Computed values

When Ca2Bi2O5 in P-1 is calculated with r²SCAN, the electron mass (at 34° from the normal to the bc plane) is 1.6 m_e, the electron mass (at 34° from a) is 3.9 m_e and the electron mass (at 34° from b) is 26 m_e.
We ran r²SCAN on ScAgS2 in No. 160 and found that its electron mass (in the ab plane) is 0.65 m_e and its electron mass (along c) is 1.1 m_e.
We ran r²SCAN on AlBa3HO4 in No. 62 and found that its electron mass (along a) is 1.9 m_e, its electron mass (along c) is 2.1 m_e and its electron mass (along b) is 2.3 m_e.
When BaV3B4O12 in No. 1 is calculated with r2SCAN+U, the electron mass (at 17° from a) is 15 m_e and the electron mass (at 21° from [101]) is 24 m_e.
When In2CuF8 in No. 12 is calculated with r²SCAN, the electron mass (at 21° from [101]) is 3.4 m_e and the electron mass (along b) is 7.0 m_e.
When Rb2BiUTe4 in P2/m is calculated with r2SCAN+rVV10, the electron mass (along b) is 0.16 m_e, the electron mass (at 8° from the normal to the bc plane) is 0.42 m_e and the electron mass (at 8° from c) is 0.75 m_e.
We ran r2SCAN+rVV10 on NiTeSe2 in No. 4 and found that its electron mass (along b) is 0.30 m_e, its electron mass (at 17° from c) is 0.45 m_e and its electron mass (at 17° from the normal to the bc plane) is 2.2 m_e.
We ran r2SCAN+U on Mn2FeWO6 in P1 and found that its electron mass (at 38° from the normal to the bc plane) is 1.9 m_e, its electron mass (at 26° from a) is 3.1 m_e and its electron mass (at 2° from the normal to the ab plane) is 15 m_e.
We ran r2SCAN+U on CrCaAs2O7 in No. 14 and found that its electron mass (at 2° from [101]) is 0.52 m_e, its electron mass (at 12° from [10−1]) is 0.53 m_e and its electron mass (along b) is 0.56 m_e.
When C19H12N2O2S in No. 2 is calculated with r2SCAN+rVV10, the electron mass (along [101]) is 2.4 m_e, the electron mass (at 17° from [110]) is 27 m_e and the electron mass (at 20° from [1−1−1]) is 41 m_e.
We ran r²SCAN on Ga2Pt2NbTa in No. 6 and found that its electron mass (normal to the ab plane) is 0.19 m_e, its electron mass (along b) is 0.28 m_e and its electron mass (along a) is 0.28 m_e.
When La2GeS5 in P21/c is calculated with r2SCAN+rVV10, the electron mass (along b) is 0.88 m_e, the electron mass (at 4° from c) is 2.1 m_e and the electron mass (at 4° from the normal to the bc plane) is 14 m_e.
When Rb2LaYS4 in P2/m is calculated with r2SCAN+rVV10, the electron mass (along b) is 0.60 m_e, the electron mass (at 2° from a) is 0.62 m_e and the electron mass (at 2° from the normal to the ab plane) is 0.75 m_e.
We ran r²SCAN on CuAg2CaF6 in No. 14 and found that its electron mass (along b) is 8.1 m_e and its electron mass (along a) is 9.9 m_e.
We ran r²SCAN on Ir2GaBa5O11 in No. 62 and found that its electron mass (along b) is 37 m_e and its electron mass (along c) is 48 m_e.
We ran r2SCAN+rVV10 on UPb3Na2S6 in No. 12 and found that its electron mass (along b) is 5.0 m_e, its electron mass (at 3° from the normal to the bc plane) is 15 m_e and its electron mass (at 3° from c) is 35 m_e.
When TlNdAg2S3 in Pnma is calculated with r²SCAN, the electron mass (along b) is 0.26 m_e, the electron mass (along c) is 1.4 m_e and the electron mass (along a) is 2.9 m_e.
When Pr2H2SeS in P-3m1 is calculated with r²SCAN, the electron mass (in the ab plane) is 0.34 m_e and the electron mass (along c) is 0.55 m_e.
When MgCd3Se4O12 in No. 2 is calculated with r²SCAN, the electron mass (at 15° from [10−1]) is 1.1 m_e, the electron mass (at 11° from [101]) is 2.0 m_e and the electron mass (at 15° from the normal to the ac plane) is 4.3 m_e.
When CaPbTi2O6 in Amm2 is calculated with r²SCAN, the electron mass (along a) is 0.72 m_e and the electron mass (along b) is 0.73 m_e.
When BaRb2O2 in No. 164 is calculated with r2SCAN+rVV10, the electron mass (in the ab plane) is 0.46 m_e and the electron mass (along c) is 0.47 m_e.
When C4H16N10O6S in No. 2 is calculated with r2SCAN+rVV10, the electron mass (at 18° from [110]) is 2.6 m_e and the electron mass (at 20° from [1−10]) is 6.0 m_e.
We ran r²SCAN on NaCuC2O6 in No. 148 and found that its electron mass (in the ab plane) is 8.7 m_e and its electron mass (along c) is 36 m_e.
We ran r²SCAN on PuHgAgO5 in No. 15 and found that its electron mass (at 5° from [101]) is 1.7 m_e, its electron mass (at 4° from [10−1]) is 6.0 m_e and its electron mass (along b) is 17 m_e.
We ran r²SCAN on WCa2BaN4 in No. 31 and found that its electron mass (along c) is 1.0 m_e, its electron mass (along a) is 1.5 m_e and its electron mass (along b) is 2.0 m_e.
When Rb2As2P in No. 69 is calculated with r2SCAN+rVV10, the electron mass (along c) is 0.32 m_e, the electron mass (along b) is 1.1 m_e and the electron mass (along a) is 1.8 m_e.
When C12H11ClN4O2 in No. 2 is calculated with r2SCAN+rVV10, the electron mass (at 4° from [11−1]) is 4.0 m_e, the electron mass (at 25° from the normal to the bc plane) is 29 m_e and the electron mass (at 29° from [011]) is 38 m_e.
We ran r2SCAN+rVV10 on C8H10Cu2I3NO2 in No. 2 and found that its electron mass (at 16° from b) is 2.5 m_e, its electron mass (at 19° from the normal to the bc plane) is 14 m_e and its electron mass (at 7° from the normal to the ab plane) is 44 m_e.
When Zn2TlCsCl8 in No. 148 is calculated with r2SCAN+rVV10, the electron mass (in the ab plane) is 1.1 m_e and the electron mass (along c) is 2.6 m_e.
When LiTlDyCl5 in C2/c is calculated with r2SCAN+rVV10, the electron mass (at 5° from [10−1]) is 0.83 m_e, the electron mass (at 13° from [101]) is 2.8 m_e and the electron mass (along b) is 5.7 m_e.
When Mg3Rb4F10 in No. 139 is calculated with r²SCAN, the electron mass (in the ab plane) is 0.55 m_e and the electron mass (along c) is 1.6 m_e.
When NaYN4H8 in No. 9 is calculated with r²SCAN, the electron mass (along b) is 0.43 m_e, the electron mass (at 4° from [101]) is 0.48 m_e and the electron mass (at 7° from [10−1]) is 0.52 m_e.